Simulation summary

the appearance of H⁺ from gaseous NHCl2 under electron impact (co-products: NCl2 + 2 e⁻) was studied in r2SCAN-D4//ωB97X-D3(BJ) (remark: not checked against measurements), where its 0 K thermochemical limit for the reaction equals 16.67 eV. the C2H4⁺ + Mo(CO) + 2e⁻ fragmentation channel of gas-phase Mo(C2H4)(CO) under electron impact was studied in CCSD(T)//ωB97X-D3(BJ) (remark: not checked against measurements; a ground state's spin is unsure), where its 0 K thermochemical limit for the reaction equals 12.00 eV. electron-impact ion-pair formation from gas-phase GaF(NH2) giving Ga(NH2)⁺ and F⁻ was studied in r2SCAN-D4//ωB97X-D3(BJ) (remark: not checked against measurements), where its 0 K thermochemical limit for the reaction equals 8.92 eV. the gas-phase electron-impact dissociative ionization e + TaCl3Br2 → TaCl3Br⁺ + Br + 2e was studied in PBE0-D3(BJ)//ωB97X-D3(BJ) (remark: not checked against measurements), where its 0 K thermochemical limit for the reaction equals 10.02 eV. the gas-phase DEA reaction MoClBr2 + e⁻ → MoClBr⁻ + Br was studied in ωB97M-V//ωB97X-D3(BJ) (remark: not checked against measurements), where its 0 K thermochemical limit for the reaction equals 0.73 eV. Within ωB97M-V//ωB97X-D3(BJ), the gas-phase dissociative electron attachment e⁻ + SiBr(NMe2) → Si(NMe2) + Br⁻ (remark: not checked against measurements) is found to have a 0 K thermochemical limit for the reaction of 0.60 eV. the gas-phase dissociative ionization e⁻ + [AlBr3]2 → AlBr3⁺ + AlBr3 + 2 e⁻ was studied in PBE0-D3(BJ)//ωB97X-D3(BJ) (remark: not checked against measurements), where its 0 K thermochemical limit for the reaction equals 11.58 eV. the gas-phase ion-pair formation e⁻ + La(OMe) → La⁺ + OCH3⁻ + e⁻ was studied in ωB97M-V//ωB97X-D3(BJ) (remark: not checked against measurements; an atom's spin-orbit lowering may be too small), where its 0 K thermochemical limit for the reaction equals 8.95 eV. ion-pair production in the gas phase (e + ZnCl2(AsH3) → AsH3⁺ + ZnCl2⁻ + e) was studied in B2GP-PLYP-D3(BJ)//ωB97X-D3(BJ) (remark: not checked against measurements), where its 0 K thermochemical limit for the reaction equals 8.92 eV. the gas-phase electron-impact dissociative ionization e + FCN → CF⁺ + N + 2e (parent molecule: cyanogen fluoride) was studied in PBE0-D3(BJ)//ωB97X-D3(BJ), where its 0 K thermochemical limit for the reaction equals 16.67 eV. the gas-phase dissociative ionization e⁻ + SiFBr2 → SiFBr + Br⁺ + 2 e⁻ was studied in ωB97M-V//ωB97X-D3(BJ) (remark: not checked against measurements), where its 0 K thermochemical limit for the reaction equals 13.58 eV. Within PBE0-D3(BJ)//ωB97X-D3(BJ), the gas-phase DEA reaction CH3F + e⁻ → CH3⁻ + F (remark: not checked against measurements) is found to have a 0 K thermochemical limit for the reaction of 4.69 eV. electron-impact ion-pair formation from gas-phase PtBr2(CO)2 giving PtBr(CO)2⁺ and Br⁻ was studied in PBE0-D3(BJ)//ωB97X-D3(BJ) (remark: not checked against measurements), where its 0 K thermochemical limit for the reaction equals 7.96 eV. Within CCSD(T)//ωB97X-D3(BJ), the gas-phase ion-pair formation e⁻ + GeH3(SH) → GeH2(SH)⁺ + H⁻ + e⁻ (remark: not checked against measurements) is found to have a 0 K thermochemical limit for the reaction of 10.09 eV. Within ωB97M-V//ωB97X-D3(BJ), the gas-phase electron-impact dissociative ionization e + POI → PO⁺ + I + 2e (remark: not checked against measurements) is found to have a 0 K thermochemical limit for the reaction of 10.55 eV. the loss of Br⁻ from C2H5Br on gas-phase electron attachment to leave neutral C2H5 (parent molecule: bromoethane) was studied in r2SCAN-D4//ωB97X-D3(BJ) (remark: not checked against measurements), where its 0 K thermochemical limit for the reaction equals -0.51 eV.